First-principles data

With r2SCAN+rVV10, we obtain for a single W atom adsorbed on TiN(111) with a monolayer of NH in the positions the next N layer would occupy (remark: an idealized termination) a dTS(ad–H), shortest, lowest-barrier hop of 1.91 Å, an adatom z coordinate at the saddle point of the easiest hop, with the clean surface's topmost atom at z = 0 of -0.08 Å, a Bader charge at the saddle point for the most favorable hop of 1.19 e and an adatom local spin magnetic moment, magnitude, by Hirshfeld analysis at the saddle of the minimum-barrier hop of 0.00 μ_B.